Calculated properties

- triclinic C₁₀H₁₁NO₃S (P-1): r2SCAN+rVV10 shifted to the HSE06 gap energy at which direct absorption first reaches 1 per micrometre 4.60 eV, calculated absorption edge offset above Eg 0.11 eV, energy at which direct absorption first reaches 10 per micrometre 4.73 eV, direct-transition absorption coefficient α(589 nm) 0.00 per μm, limiting efficiency of a 0.5-micrometre-thick solar cell based on the direct absorption spectrum 0.0 %
- trigonal Cu₂AlCrO₄ (P-3m1): r2SCAN+U shifted to the HSE06 gap energy at which direct absorption first reaches 1 per micrometre 3.84 eV, calculated absorption edge offset above Eg 0.29 eV, energy at which direct absorption first reaches 10 per micrometre 4.03 eV, direct-transition absorption coefficient α(589 nm) 0.00 per μm, limiting efficiency of a 0.5-micrometre-thick solar cell based on the direct absorption spectrum 0.2 %
- orthorhombic Cs₂KPuO₅ (Immm): r2SCAN shifted to the HSE06 gap energy at which direct absorption first reaches 1 per micrometre 3.35 eV, calculated absorption edge offset above Eg 0.22 eV, energy at which direct absorption first reaches 10 per micrometre 3.47 eV, direct-transition absorption coefficient α(589 nm) 0.00 per μm, limiting efficiency of a 0.5-micrometre-thick solar cell based on the direct absorption spectrum 2.0 %
- monoclinic Tl₃Ba₂PaS₆ (C2/m): r2SCAN+rVV10 shifted to the HSE06 gap energy at which direct absorption first reaches 1 per micrometre 3.18 eV, calculated absorption edge offset above Eg 0.51 eV, energy at which direct absorption first reaches 10 per micrometre 3.53 eV, direct-transition absorption coefficient α(589 nm) 0.00 per μm, limiting efficiency of a 0.5-micrometre-thick solar cell based on the direct absorption spectrum 2.9 %
- CaCuP4O12 (C2/c): r2SCAN shifted to the HSE06 gap energy at which direct absorption first reaches 1 per micrometre 4.18 eV, calculated absorption edge offset above Eg 0.03 eV, energy at which direct absorption first reaches 10 per micrometre 4.79 eV, direct-transition absorption coefficient α(589 nm) 0.00 per μm, limiting efficiency of a 0.5-micrometre-thick solar cell based on the direct absorption spectrum 0.0 %
- tetragonal Cs₃Ca₂I₂Cl₅ (I4/mmm): r2SCAN shifted to the HSE06 gap + SOC energy at which direct absorption first reaches 1 per micrometre 5.51 eV, calculated absorption edge offset above Eg 0.21 eV, energy at which direct absorption first reaches 10 per micrometre 5.99 eV, direct-transition absorption coefficient α(589 nm) 0.00 per μm, limiting efficiency of a 0.5-micrometre-thick solar cell based on the direct absorption spectrum 0.0 %
- RbYCo2Cl8 (C2/m): r2SCAN+U+rVV10 shifted to the HSE06 gap energy at which direct absorption first reaches 1 per micrometre 4.65 eV, calculated absorption edge offset above Eg 0.27 eV, energy at which direct absorption first reaches 10 per micrometre 4.78 eV, direct-transition absorption coefficient α(589 nm) 0.00 per μm, limiting efficiency of a 0.5-micrometre-thick solar cell based on the direct absorption spectrum 0.0 %
- triclinic C₁₁H₁₈O₄ (P-1): r2SCAN+rVV10 shifted to the HSE06 gap energy at which direct absorption first reaches 1 per micrometre 7.05 eV, calculated absorption edge offset above Eg 0.45 eV, energy at which direct absorption first reaches 10 per micrometre 7.51 eV, direct-transition absorption coefficient α(589 nm) 0.00 per μm, limiting efficiency of a 0.5-micrometre-thick solar cell based on the direct absorption spectrum 0.0 %